Computed values

formula & system & functional & remark & result \\
\hline
bare CoSi2(111), ending in a Si-Co-Si trilayer & surface Co atom (bonded to 7 Si, and to As of the adsorbate; 0.4 Å below the adsorbate-free surface's top heavy atom) beside intact adsorbed AsH3, coverage 0.91 per nm² & RPBE ΔSCF on r2SCAN+rVV10 geometries & its lab check passed, but had no case like this & EB(Co 2p3/2) − EB(substrate Co 2p3/2) -0.09 eV \\
Au_2 on clean Ge(100)-p(2×2) with buckled dimers & lowest-lying isomer found, unreacted with the support & HSE06+D3(BJ)//r2SCAN+rVV10 & the same calculation in r2SCAN+rVV10 missed its lab check; may include a change of the surface itself & Eb/n relative to isolated adatoms (positive = attractive) 0.09 eV; energy required to detach a single atom from the cluster onto the bare surface as an isolated adatom 0.17 eV; per-atom atomisation energy of the adsorbed cluster into gas-phase atoms, leaving the clean slab 2.88 eV \\